Q: What does DFT-r2SCAN give for rhombohedral LaV2Fe9 (R-3m)?
A: The shortest Fe–Fe bond length is 2.36 Å, the distance between the nearest vanadium and iron atoms is 2.77 Å and the distance between the nearest lanthanum and iron atoms is 2.88 Å.

Q: What does DFT-r2SCAN give for RuSb2O6 (P42/mnm)?
A: The distance between the nearest antimony and oxygen atoms is 2.02 Å and the distance between the nearest ruthenium and oxygen atoms is 2.06 Å.